Simulation summary

TaWMo2S8 [Pmm2], -1.6% uniaxial strain along [001]
functional: LDA
density of states within about 0.4 eV of the Fermi level: 0.228 states/eV per atom

GeO, atomically thin sheet
functional: r²SCAN
mean electron effective mass: 0.65 m_e

AuGaOS [P3m1]
functional: r²SCAN
density of states within about 0.2 eV of the Fermi level: 0.449 states/eV per atom
mean Fermi velocity: 2.410 10⁵ m/s

HfSi [Cmmm], on the lattice of TiSi
functional: GGA-PBEsol
bulk modulus: 265 GPa

AuGaTe2 [P4/nmm]
functional: r2SCAN+rVV10
remark: doubtful
density of states within about 0.2 eV of the Fermi level: 0.348 states/eV per atom

Mg3CdZn2O6 [P3m1], at 2.5 GPa
functional: PET-OMat-S+D3(BJ) (machine-learned potential)
volume: 10.0 Å³/atom

ordered AlTe0.25Se0.5S0.25 [R3m]
functional: PET-MAD-S 1.6+D3(BJ) (machine-learned potential)
remark: without LO-TO splitting
highest zone-center phonon frequency: 451 cm-1

Zr2N2S [P6_3/mmc]
functional: r²SCAN
hole mass (harmonic mean over directions): 0.479 m_e

Cs2NaNiF6 [Fm-3m]
functional: HSE
net magnetic moment: 0.10 μB/atom

TiWAl6 [P4/mmm], -0.8% biaxial strain in the (001) plane
functional: GGA-PBE
strain normal to the (001) plane: 0.328 %

ScTaO4 [P21], +1.5% biaxial strain in the (100) plane
functional: GGA-PBEsol
lattice constant a: 4.945 Å
lattice constant b: 5.135 Å
lattice constant c: 5.280 Å
density: 7.285 g/cm³
mean distance to the nearest neighbour: 2.019 Å
shortest distance from Ta to its first shell of neighbours: 1.956 Å

TiGeSiO6 [P2], -3% uniaxial strain along [010]
functional: PET-OMAD-S (machine-learned potential)
energy relative to the unstrained cell: 2.558 meV/atom
uniaxial stress, positive in tension: -1.594 GPa